Simulation summary

Task: estimate the r2SCAN+rVV10 result for MgPdBi2 [Pmn2_1, #31].
Answer: magnetic moment per atom 0.00 μ_B/atom

Q: What does r2SCAN give for MgSi2C2O [R3m, #160]?
A: The K0 is 191 GPa.

Task: estimate the r2SCAN+rVV10 result for BiGa2O5 [P2_1/c, #14].
Answer: volume per atom 12.0 Å^3/atom

Task: estimate the r2SCAN+rVV10 result for ZnSbCl7 [Fddd, #70].
Answer: magnetic moment per atom 0.00 μ_B/atom

Q: What does r2SCAN give for ScGa3O6 [Pna2_1, #33]?
A: The volume per atom is 10.8 Å^3/atom.

Q: What does r2SCAN give for Ti5W3In2 [Pmmm, #47]?
A: The density is 9.84 g/cc, the E_compound − E_competing phases is 13 meV atom⁻¹, the cohesion energy is 5.39 eV/atom and the Fermi-level density of states is 0.59 per eV per atom.

Q: What does r2SCAN give for ZrNb2MnFe4 [R3m]?
A: The volume per atom is 14.6 Å^3/atom.

Task: estimate the r2SCAN result for Th3P2N2 [I2_13, #199].
Answer: magnetic moment per atom 0.00 μ_B/atom

Task: estimate the PBEsol result for Ni5Pd30B4 [I4/m].
Answer: density 11.18 g/cc, E_compound − E_competing phases 20 meV atom⁻¹ and Fermi-level density of states 0.78 per eV per atom

Q: What does r2SCAN give for MnCo3(015) surface [Immm, #71]?
A: The specific surface energy is 2.58 J m⁻².

Q: What does r2SCAN give for ZrTi2Fe2Rh3Sn3 [Imm2, #44]?
A: The ΔEf is -0.57 eV/atom.

Task: estimate the r2SCAN result for MnFeSb [P6_3mc, #186].
Answer: volume per atom 16.5 Å^3/atom

Q: What does r2SCAN give for YIrO4 [P2_1/c, #14]?
A: The magnetic moment per atom is 0.00 μ_B/atom.

Task: estimate the r2SCAN result for the (10-14) surface of Sc3N [P-3m1].
Answer: specific surface energy 1.26 J m⁻²

Task: estimate the r2SCAN+rVV10 result for RbBC8 [P-6, #174].
Answer: ΔEf -0.09 eV/atom

Task: estimate the r2SCAN result for MnSbO4 [I4_1md, #109].
Answer: largest local moment 3.42 μ_B, Js 0.71 T, modulus of the electron spin polarization P(EF) 100 % and energetic preference for ferromagnetism over the lowest-lying alternative ordering 55.6 meV per magnetic atom